Simulation summary

compound, symmetry, system, theory, remark, result
Re (rhenium), P6₃/mmc, "freestanding [0001]-oriented nanowire, 1.25 nm in diameter,, 37 atoms per repeat, 300 K, current along the wire", RPBE on rescaled r2SCAN geometries, not checked against measurements, ballistic conductance at -0.2 eV relative to the Fermi level 13.0 G₀; ballistic conductance at -0.1 eV relative to the Fermi level 14.2 G₀; ballistic conductance at +0.1 eV relative to the Fermi level 9.95 G₀; ballistic conductance at +0.2 eV relative to the Fermi level 11.6 G₀
short-circuited Mo(110)/wurtzite Al₀.₆₇Sc₀.₃₃N(0001)/Mo(110) capacitor, -, "8 cation planes thick, ordered alloy with zigzag chains of the rarer cation, bcc Mo strained to fit the film, abrupt single-domain model, with 1/3 N added for each outermost cation at its top interface, polarized toward the top interface, planes counted from the interface that the polarization points away from", r2SCAN+rVV10, not checked against measurements, mean QTAIM charge of the cations in cation plane 1 2.18 e; mean QTAIM charge of the cations in cation plane 2 2.23 e; mean QTAIM charge of the cations in cation plane 3 2.23 e; mean QTAIM charge of the cations in cation plane 4 2.23 e; mean QTAIM charge of the cations in cation plane 5 2.23 e; mean QTAIM charge of the cations in cation plane 6 2.22 e